First-principles data

r²SCAN on HSE06 geometries gives N on C's site next to interstitial H in 4H-SiC (P63mc) (4H polytype, charge +1, spin 1/2, on the quasi-cubic site of C, about Cs symmetry, nucleus: Si with 4 C at 1.88 to 1.89 Å, 3.99 Å from the atom with the most spin) (remark: this charge is never the stable one; the isotropic part lacks core polarization) an isotropic ²⁹Si hyperfine coupling a of -25.8 MHz and an axial ²⁹Si hyperfine coupling b (A∥ = a + 2b) of -2.69 MHz.